First-principles data

r2SCAN+SOC gives Ag2SeTe3Y2 in Cm, no. 8 (remark: The undoped crystal's own electrons and holes change the coefficient by 10 μV/K or more up to 10¹⁸ per cm³ at 900 K, and the second set's often at heavier doping and lower temperature too. Those values hang on the gap, and on giving electrons and holes the same relaxation time. r2SCAN usually makes a gap too narrow. HSE06 gives these bands a gap of 1.23 eV) a undoped carriers of each sign (600 K) of 6.1e+15 per cm³ and a undoped carriers of each sign (900 K) of 2.3e+17 per cm³.
r2SCAN+rVV10 gives Se6TiZr2 in C2/m, no. 12 an energy of formation of -1.47 eV per atom.
Experiment gives GeS3Tl2 (P-1) a density of 5.66 g/cm³ (triclinic, directly measured density). r2SCAN+rVV10 gives GeS3Tl2 in P-1, no. 2 an energy above hull of 0.0 meV/atom, a cohesive energy of 3.50 eV/atom, a density of 6.06 g/cm³ and a formation energy with spin-orbit coupling of -0.447 eV/atom.
HSE06+SOC predicts that holes in Sr3CaO4 in Cmmm has a highest power factor over relaxation time (300 K) of 39 ×10¹⁰ W/(m K² s), a highest power factor over relaxation time (600 K) of 94 ×10¹⁰ W/(m K² s) and a highest power factor over relaxation time (900 K) of 120 ×10¹⁰ W/(m K² s).